- diffusion of the pair of substitutional Zn and a vacancy on Si sites along the (131) twin boundary in C54 TiSi2, lattice parameters labelled so that a < b < c: r2SCAN meta-GGA (remark: not checked against measurements) energy change on moving the defect from bulk TiSi₂ to the boundary (negative if energetically favourable) -1.62 eV